Calculated properties

With MS2, we obtain for Na2AgInSe2 (space group P-6m2, hexagonal) (same cell size and shape as Na2AgAuSe2) an electronic density of states near the Fermi level (within about 0.2 eV) of 0.277 states/eV per atom.
With optB86b-vdW, we obtain for TaMoN2 (space group Pmma, orthorhombic) an electronic density of states near the Fermi level (within about 0.2 eV) of 0.453 states/eV per atom.
With DFT (PBEsol), we obtain for TiNiGa (space group I4mm, tetragonal) an electronic density of states near the Fermi level (within about 0.2 eV) of 0.951 states/eV per atom, a ⟨vF⟩ of 2.647 10⁵ m/s, a Voigt–Reuss–Hill shear modulus of 57.95 GPa, a polycrystalline Young's modulus (Hill) of 154.8 GPa, an elastic tensor component C11 of 187.7 GPa and an elastic tensor component C12 of 140.6 GPa.
With DFT (PBEsol), we obtain for Ti2TaMoSi4 (space group Pmm2, orthorhombic) an electronic density of states near the Fermi level (within about 0.2 eV) of 0.492 states/eV per atom, a Voigt–Reuss–Hill shear modulus of 53.87 GPa, a polycrystalline Young's modulus (Hill) of 146.3 GPa, a ν (Hill average) of 0.358, a polycrystalline longitudinal elastic wave velocity vl of 5.992 km/s and a polycrystalline transverse sound velocity of 2.815 km/s.
With DFT (PBEsol), we obtain for Pt3Si2 (space group R-3m, rhombohedral) an electronic density of states near the Fermi level (within about 0.2 eV) of 0.521 states/eV per atom, a Voigt–Reuss–Hill shear modulus of 38.82 GPa, a polycrystalline Young's modulus (Hill) of 109.1 GPa, an elastic tensor component C11 of 273.4 GPa, an elastic tensor component C12 of 205.2 GPa and an elastic tensor component C13 of 123.6 GPa.
Calculations on WCoGe (space group P63mc, hexagonal) (same cell size and shape as NbCoGe) with DFT (PBEsol) yield an electronic density of states near the Fermi level (within about 0.2 eV) of 1.034 states/eV per atom, a Drude plasma energy ħω_p averaged over directions of 2.817 eV, an unscreened plasma energy in the basal plane of 1.935 eV, a c-axis unscreened plasma energy of 4.039 eV, a product of resistivity and electron mean free path, averaged over directions of 14.94 10⁻¹⁶ Ω m² and an in-plane ρλ product of 25.25 10⁻¹⁶ Ω m².
With HSE06 hybrid DFT, we obtain for Ta4Mo (space group C2/m, monoclinic) an electronic density of states near the Fermi level (within about 0.2 eV) of 0.825 states/eV per atom.
Calculations on Hf2RuPd (space group Fm-3m, cubic) with r²SCAN-L yield an electronic density of states near the Fermi level (within about 0.2 eV) of 0.718 states/eV per atom and a ⟨vF⟩ of 4.570 10⁵ m/s.
Calculations on VNbP2 (space group Pmc21) (on the lattice of VWP2) with DFT (PBEsol) yield an electronic density of states near the Fermi level (within about 0.2 eV) of 0.394 states/eV per atom.
With DFT (PBEsol), we obtain for Zr4GeSi (space group I422, tetragonal) (under biaxial strain of -4.5% in the (100) plane) an electronic density of states near the Fermi level (within about 0.2 eV) of 0.468 states/eV per atom, an energy relative to the unstrained structure of 71.26 meV/atom and a mean in-plane stress (negative in compression) of -13.99 GPa.
Calculations on MgHf2Au3 (space group P4/mmm, tetragonal) with optB86b-vdW yield an electronic density of states near the Fermi level (within about 0.2 eV) of 0.768 states/eV per atom.
Calculations on infinite-layer SrCuO2 (space group P4/mmm) (+1.5% uniaxial strain along [100]) with r²SCAN+D3(BJ) yield an electronic density of states near the Fermi level (within about 0.2 eV) of 0.175 states/eV per atom and a ⟨vF⟩ of 6.874 10⁵ m/s.
With DFT (PBEsol), we obtain for AgZnSn (space group P63mc, hexagonal) an electronic density of states near the Fermi level (within about 0.2 eV) of 0.484 states/eV per atom, a Drude plasma energy ħω_p averaged over directions of 5.888 eV, an unscreened plasma energy in the basal plane of 6.271 eV, a c-axis unscreened plasma energy of 5.037 eV, a product of resistivity and electron mean free path, averaged over directions of 11.69 10⁻¹⁶ Ω m² and an in-plane ρλ product of 11.29 10⁻¹⁶ Ω m².
With r2SCAN meta-GGA, we obtain for CoCuAl2 (space group P4/mmm, tetragonal) (same cell size and shape as TiCuAl2) an electronic density of states near the Fermi level (within about 0.2 eV) of 0.353 states/eV per atom, a ⟨vF⟩ of 6.140 10⁵ m/s, a spin polarization near the Fermi level of -37.23 %, a highest spin moment of any atom of 1.365 μ_B, a Drude plasma energy ħω_p averaged over directions of 5.898 eV and an unscreened plasma energy in the basal plane of 5.502 eV.
Calculations on LuO3 (space group Cmcm, orthorhombic) (under biaxial strain of +1% in the (001) plane) with DFT (PBEsol) yield an electronic density of states near the Fermi level (within about 0.2 eV) of 1.126 states/eV per atom, an energy relative to the unstrained structure of 0.985 meV/atom and a mean in-plane stress (negative in compression) of 1.341 GPa.
Calculations on CoTaO3 (space group R-3) (on the lattice of CoVO3) with DFT (PBEsol) yield an electronic density of states near the Fermi level (within about 0.2 eV) of 0.565 states/eV per atom, a spin polarization near the Fermi level of -90.61 % and a highest spin moment of any atom of 1.868 μ_B.
With HSEsol, we obtain for YAg2Zn2 (space group I4/mmm, tetragonal) an electronic density of states near the Fermi level (within about 0.2 eV) of 0.437 states/eV per atom.
Calculations on Ta2ZnGa3 (space group R-3m, rhombohedral) with vdW-DF2 yield an electronic density of states near the Fermi level (within about 0.2 eV) of 0.292 states/eV per atom.
With DFT (PBEsol), we obtain for Zn2C (space group P-3m1, trigonal) an electronic density of states near the Fermi level (within about 0.2 eV) of 0.295 states/eV per atom, a ⟨vF⟩ of 8.114 10⁵ m/s, a Drude plasma energy ħω_p averaged over directions of 6.835 eV, an unscreened plasma energy in the basal plane of 6.855 eV, a c-axis unscreened plasma energy of 6.796 eV and a product of resistivity and electron mean free path, averaged over directions of 9.562 10⁻¹⁶ Ω m².
Calculations on CaLa2Ga3 (space group P4/mmm, tetragonal) with BEEF-vdW yield an electronic density of states near the Fermi level (within about 0.2 eV) of 0.797 states/eV per atom, a Voigt–Reuss–Hill shear modulus of 22.78 GPa, a polycrystalline Young's modulus (Hill) of 58.26 GPa, an elastic tensor component C11 of 64.61 GPa, an elastic tensor component C12 of 28.09 GPa and an elastic tensor component C13 of 38.74 GPa.
Calculations on TiSi2-type TiGe2 (under biaxial strain of -0.5% in the (001) plane) with r2SCAN meta-GGA yield an electronic density of states near the Fermi level (within about 0.2 eV) of 0.336 states/eV per atom, an energy relative to the unstrained structure of 0.602 meV/atom and a mean in-plane stress (negative in compression) of -1.132 GPa.
Calculations on V5Au (space group Cmmm, orthorhombic) with DFT (PBEsol) yield an electronic density of states near the Fermi level (within about 0.2 eV) of 0.942 states/eV per atom, a Voigt–Reuss–Hill shear modulus of 76.22 GPa, a polycrystalline Young's modulus (Hill) of 203.2 GPa, a ν (Hill average) of 0.333, a polycrystalline longitudinal elastic wave velocity vl of 5.744 km/s and a polycrystalline transverse sound velocity of 2.873 km/s.
Calculations on LaCoAl5 (space group P4/mmm, tetragonal) (under an applied pressure of 4.5 GPa) with N12-SX yield an electronic density of states near the Fermi level (within about 0.2 eV) of 0.205 states/eV per atom.
Calculations on In2SnGeAs2 (space group P1) with DFT (PBEsol) yield an electronic density of states near the Fermi level (within about 0.2 eV) of 0.222 states/eV per atom.